First-principles data

DFT (r2SCAN) gives an Ag_Hf center in HZO (space group P1̄) (an ordered alloy) (remark: the spin is unsure) a no. of unpaired e⁻ (charge +1) of 0.0, a no. of unpaired e⁻ (charge -1) of 0.0, a no. of unpaired e⁻ (charge -2) of 1, a no. of unpaired e⁻ (charge -3) of 0.0 and an Ag local moment for q = -2 (PAW sphere) of 0.47 Bohr magnetons. LC-ωPBE-D3(BJ)/SMD//B3LYP-D4 predicts that the aqueous cleavage of the Ta-O bond of TaO(OH)2-OTaO(OH)2 (a cluster model of Ta2O5) by H2PO4⁻ (3 further explicit waters, etchant at 1 mol/L, a path on which the metal first binds the new group) (remark: this method missed its lab check; the metal has fewer neighbors than in many solids, so may react far more easily than its film; the metal may hold too few waters; ωB97M-V's barriers on metals are below measured ones; forms with a further bridge, which can be much lower, were left out) has an overall free-energy barrier ΔG‡ (25 °C, largest climb from the reactants or any earlier minimum, even an off-pathway one) of 58.3 kJ mol⁻¹ and a log10 of the Eyring rate constant per bond (s⁻¹) at 25 °C and 1 M etchant of 2.6. r²SCAN+rVV10 predicts that the reaction Zr-O-H* + Sn(NMe2)4 → Zr-O-Sn(NMe2)3* + HNMe2 (next cycle's ligand exchange; following O-H* + ZrCl4 → O-ZrCl3* + HCl and then O-ZrCl3* + H2O → O-ZrCl2(OH)* + HCl and then O-ZrCl2(OH)* + H2O → O-ZrCl(OH)2* + HCl and then O-ZrCl(OH)2* + H2O → O-Zr(OH)3* + HCl; the grafted Zr is bonded to one O and one OH of the surface) on (101)-oriented alpha-cristobalite SiO₂ with a silanol number of 4.9 OH/nm2 (all single silanols) (1.63 nm² cell) has a saddle-point distance R(H···N) of the bond formed in the reaction of 1.30 Å, a saddle-point distance R(Sn···O) of the bond formed in the reaction of 3.46 Å, a saddle-point distance R(O···H) of the bond broken in the reaction of 1.20 Å, a saddle-point distance R(Sn···N) of the bond broken in the reaction of 2.14 Å and a saddle-point imaginary-mode frequency (lower bound) of 535 1/cm. transition-state theory on PBEsol gives the isolated Mg adatom on Pt(111) at an A step (square microfacet) (remark: the same calculation in r2SCAN+rVV10 missed its lab check on barriers; the prefactor is assumed, and may be tenfold off) a push-out rate per path for descending the step at 25 °C of 3.7 s⁻¹, a push-out rate per path for descending the step at 100 °C of 920 s⁻¹, a push-out rate per path for descending the step at 250 °C of 500000 s⁻¹ and a push-out rate per path for descending the step at 400 °C of 1.7e+07 s⁻¹. PW6B95-D3(BJ)//ωB97X-D3(BJ) predicts that the gas-phase protolysis SiH(N(CH3)2)3 + HI → SiI(N(CH3)2)3 + H2 has an enthalpy of reaction at 298 K of -95.4 kJ mol⁻¹. r²SCAN+rVV10 predicts that the (101̄0) surface of GaN, capped with one NH₂ per top-layer Ga and one H per top-layer N, in which 1.0 NH₂ per nm² have been replaced by Cl (0.99 nm² cell) has a back-bond scission count per cell of 0. HISS gives the arsenic vacancy near the interface between Al₂O₃ and In-terminated InAs(001) (2.0 Å into the InAs from interface 1, the upper cation-terminated (001) face of InAs against Al2O3) (remark: one site in one model; one charge is only metastable; includes a wider rearrangement of the stack; the defect moves or rebonds away from this site; the same calculation in HSE06 missed its lab check) a trap energy E_T − E_V for the 0/-1 transition, with respect to the InAs valence band of 1.39 eV, a trap energy E_T − E_V for the -1/-2 transition, with respect to the InAs valence band of 1.93 eV and a trap energy E_T − E_V for the -1/-3 transition, with respect to the InAs valence band of 1.64 eV. r²SCAN-D4//ωB97X-D3(BJ) predicts that the pre-reaction complex of the gas-phase protolysis Nb(NH₂)F₄ + NH₃ → Nb(NH₂)₂F₃ + HF (singlet) (remark: not checked against measurements) has an enthalpy change from the free reactants at 298 K of -86.6 kJ mol⁻¹.